- α-cristobalite SiO2(101) with 4.9 single silanols per nm², O atom (in C5H14OSbSeSi; bonded to C and Sb; accepting an H bond from O) of the adsorbed product of the step O-Sb(OEt)2* + Se(SiMe3)2 → O-Sb(OEt)(Se(SiMe3))* + SiMe3(OEt) (earlier: Sb(OEt)3 binds at O-H and loses OEt as EtOH), coverage 0.61 per nm²: r²SCAN ΔSCF on r²SCAN+rVV10 geometries (remark: not checked against measurements; the product may have lower forms) initial-state part of the O 1s shift (relative to O bonded to C and Sb in gaseous Sb(OEt)3) 0.98 eV
- bare monoclinic HfO2 (-111) slab, band of the Hf-F stretch of F bonded to Hf and Mo (mixed with the Mo-F stretch of F bonded to Hf and Mo; the 2nd highest in wavenumber of 3 such; one mode per cell) at the reacting site after the step MoF6 → MoF5* + F*, 1.3 nm² cell: r²SCAN+rVV10 (remark: such values missed their lab check in r2SCAN+rVV10; other bonds also changed, which the equation doesn't show; the product may have lower forms) wave number (harmonic) 466 cm⁻¹
- In-Zn-O in the amorphous phase (In:Zn at. ratio 1:2), 11 O atoms (those within 4 Å of the defect) at interstitial H (charge -1; as H on metal; nearest metals Zn at 1.9 Å, In at 1.9 Å, Zn at 1.9 Å, Zn at 3.2 Å and Zn at 3.2 Å): r2SCAN meta-GGA (remark: not checked against measurements; a learned potential made the glass; usually not the lowest form at this charge; includes a lasting rearrangement of the glass; without the cell's charged background, about 0.2 eV higher per unit of positive charge) mean initial-state ΔEB(O 1s) relative to the same atoms with no defect -0.10 eV
- the reaction CoSi(s) + CoCp2(g) → Co2Si(s) + 15/2 C(s) + 5/2 CH4(g): RPBE//rev-vdW-DF2 (remark: this method missed its lab check, putting depositions too far uphill) ΔE_rxn (electronic) -4.04 eV, ΔrG at 200 °C, pi = 1 bar for every gas -4.71 eV, ΔrG at 300 °C, pi = 1 bar for every gas -4.84 eV, ΔrG at 400 °C, pi = 1 bar for every gas -4.95 eV